Simulation summary

formula, space group, system, theory, remark, result
Ca2NiGa3Al4, P-4m2, -, HSE06, -, minimum optical phonon frequency ω_min at the Γ point (imaginary modes negative) 36.31 1/cm
LaPdSi₂, Cmcm, -, PBEsol, -, minimum optical phonon frequency ω_min at the Γ point (imaginary modes negative) 86.86 1/cm
LuNiZn₄, F4̄3m, -, PET-OMat-S (machine-learned potential), -, minimum optical phonon frequency ω_min at the Γ point (imaginary modes negative) 34.54 1/cm
Cu₃Mg₃Sb₄, P4̄3m, -, PET-OMat-S (machine-learned potential), -, minimum optical phonon frequency ω_min at the Γ point (imaginary modes negative) 10.65 1/cm
Lu3NbO7, Pnma, on the lattice of La3NbO7, r²SCAN, -, minimum optical phonon frequency ω_min at the Γ point (imaginary modes negative) -70.18 1/cm
AgF₂H, R3̄m, -, PBEsol, -, minimum optical phonon frequency ω_min at the Γ point (imaginary modes negative) 106.4 1/cm; direction-averaged optical dielectric constant 2.477; n∞ (orientational average) 1.574
Ti2MnIr2CoAl2, P-4m2, -, r²SCAN, "doubtful: the run may have ended in a false, metastable or unconverged electronic or spin state", minimum optical phonon frequency ω_min at the Γ point (imaginary modes negative) -196.2 1/cm
Sc₅SiTe₄, I4/m, -, PBEsol, -, minimum optical phonon frequency ω_min at the Γ point (imaginary modes negative) 60.64 1/cm
MgCu2SnTe4, I-42m, -, PET-OMat-S+D3(BJ) (machine-learned potential), -, minimum optical phonon frequency ω_min at the Γ point (imaginary modes negative) 37.15 1/cm
F₆LiRbRh, P312, -, r²SCAN, -, minimum optical phonon frequency ω_min at the Γ point (imaginary modes negative) -363.8 1/cm
AuHf₅Pt₄, P4/mmm, -, PET-OMat-S (machine-learned potential), -, minimum optical phonon frequency ω_min at the Γ point (imaginary modes negative) 25.53 1/cm
Cu₂RuV, P4/mmm, -, PET-OMat-S (machine-learned potential), -, minimum optical phonon frequency ω_min at the Γ point (imaginary modes negative) 157.7 1/cm
AgSbTl₂, Amm2, -, PET-MAD-S 1.6 (machine-learned potential), -, minimum optical phonon frequency ω_min at the Γ point (imaginary modes negative) 31.49 1/cm
Au₂CoMg₃, P4/mmm, -, PET-OMat-S (machine-learned potential), -, minimum optical phonon frequency ω_min at the Γ point (imaginary modes negative) 57.57 1/cm
Bi₄InSe₇, P3̄m1, -, rVV10, -, minimum optical phonon frequency ω_min at the Γ point (imaginary modes negative) 18.09 1/cm
BiCdKNaSbZn, P3m1, -, PET-OMAD-S (machine-learned potential), -, minimum optical phonon frequency ω_min at the Γ point (imaginary modes negative) 28.61 1/cm